Simulation summary

We ran rev-vdW-DF2 on MoNb2 (space group Cmcm) and found that its V/N is 17.0 Å3/atom.
We ran DFT-r2SCAN on SrMoO3 (strontium molybdenum trioxide) (space group C2/m) and found that its formation energy per atom is -2.62 eV atom⁻¹. In experiments on SrMoO3 (Pm-3m), the formation enthalpy is -306 kcal/mol (298 K).
We ran M06 on chalcopyrite-type NaPN2 and found that its calculated Eg is 7.31 eV.
We ran DFT-r2SCAN on Y2SiMoO8 (space group I-4) (-1.2% biaxial strain in the (001) plane) (remark: without LO-TO splitting) and found that its highest-frequency Γ mode without LO–TO splitting is 908 cm^-1.
We ran DFT-PBEsol on KAu3S2 (space group P-3m1) and found that its bulk modulus is 16 GPa.
When AuCsBr6 (space group R-3) is calculated with DFT-r2SCAN (remark: doubtful), the static εr is 8.3.
We ran rVV10 on InSe (indium(II) selenide) (space group C2/m) (-1.5% uniaxial deformation along [001]) (remark: doubtful: it relaxed to a cell whose proportions differ from the given one's by over 8%) and found that its lowest Γ-point phonon frequency excluding acoustic modes (imaginary reported as negative) is 48.93 cm^-1.
We ran HSE06+D3(BJ) on Pt2TaSeS4Te (space group Cm) and found that its V/N is 19.4 Å3/atom.
We ran DFT (LDA) on Sb2OS2 (antimony oxysulfide) (space group Cmc2_1) (remark: doubtful: it includes the strain energy of another functional's geometry) and found that its formation energy per atom is -0.70 eV atom⁻¹.
We ran optB88-vdW on TiBaN2 (space group I-42d) (under 20 GPa) and found that its calculated minimum direct energy gap is 2.000 eV.
When MgAu3In2 (space group P-3m1) is calculated with MACE-MPA-0 (machine-learned potential) (remark: without LO-TO splitting), the highest-frequency Γ mode without LO–TO splitting is 213 cm^-1.
We ran PBEsol+SOC on InAg2Sm (space group I4/mmm) and found that its total magnetic moment per atom is 0.00 Bohr magnetons per atom.